Simulation summary

AlPt₆Y (P4/mmm, tetragonal); r²SCAN; volume 16 Å³ per atom
Ag₅Pd₂ (C2/c, monoclinic); r²SCAN; volume 17 Å³ per atom
La3Mg3Ga8 (Immm); r²SCAN; volume 21 Å³ per atom
Fr2LiInAs2 (Ibam); r2SCAN+rVV10; volume 32 Å³ per atom
Ce3ScHf2P6 (C2/m); r²SCAN; volume 22 Å³ per atom
NbTl₂CsF₈ (P2/m, monoclinic); r²SCAN; volume 23 Å³ per atom
SnLa₃O (C2/m, monoclinic); r2SCAN+rVV10; volume 28 Å³ per atom
Al₄W₂Sc (I4/mmm, tetragonal); r²SCAN; volume 16 Å³ per atom
Mo₂K₃O₆F₃ (P6₃/mmc, hexagonal); r²SCAN; volume 16 Å³ per atom
Sr₂PdO₈H₈ (P2₁/c, monoclinic); r²SCAN; volume 9 Å³ per atom
YCa₂Ba (P4/mmm, tetragonal); r²SCAN; volume 45 Å³ per atom
Al₂Pd₅Y (I4/mmm, tetragonal); r²SCAN; volume 16 Å³ per atom
C₃₀H₂₄F₈N₄O₈ (P1̄, triclinic); r2SCAN+rVV10; volume 9 Å³ per atom
Ba3Rh4In2 (C2/m); r²SCAN; volume 26 Å³ per atom
Sc5Mg4Cu (P4/mmm); r²SCAN; volume 22 Å³ per atom
Na4LiVCl8 (Cmmm); r2SCAN+U; volume 24 Å³ per atom